First-principles data

formula	space group	functional	result
Ga₄As₃Sb	Amm2, No. 38	PBEsol	enthalpy of formation -0.23 eV atom⁻¹
RuCu	I4₁/amd, No. 141	r2SCAN	calculated band gap 0.00 eV
Ni₂TaAl₃	Cmmm, No. 65	PET-OMat-S (machine-learned potential)	G_VRH 68.61 GPa; VRH Young's modulus 178.4 GPa; Hill-averaged Poisson ratio 0.300; longitudinal sound speed in the polycrystalline material 5.627 km/s; transverse elastic wave velocity in the polycrystal 3.009 km/s; Debye characteristic temperature from elastic data 416.6 K
RuAuO3	Pmmm	r2SCAN	density 9.667 g cm⁻³; mean nearest-neighbour (NN) spacing 1.992 Å; a 3.088 Å; b lattice parameter 3.618 Å; c-axis lattice parameter 5.321 Å; Au-site bond length averaged over the 4 nearest neighbours 2.228 Å